DFT results

GaN, Mg replacing Ga paired with B replacing Ga, charge 0, spin 1/2, about C1 symmetry, nucleus: Ga with 4 N at 1.88 to 1.95 Å, 1.94 Å from the atom with the most spin | PBEsol on HSE06 geometries (remark: the isotropic part lacks core polarization) | isotropic ⁶⁹Ga hyperfine coupling a -78.0 MHz | axial ⁶⁹Ga hyperfine coupling b (A∥ = a + 2b) 2.77 MHz
monoclinic Ga2O3, interstitial C, charge +1, spin 1/2, about C1 symmetry, nucleus: Ga with 3 O at 1.82 to 1.86 Å and 1 C at 1.89 Å, 1.89 Å from the atom with the most spin | r2SCAN on HSE06 geometries (remark: this charge is never the stable one; the isotropic part lacks core polarization; in a test radical the isotropic part was over 25% off the all-electron value) | isotropic ⁶⁹Ga hyperfine coupling a -127 MHz | axial ⁶⁹Ga hyperfine coupling b (A∥ = a + 2b) 12.4 MHz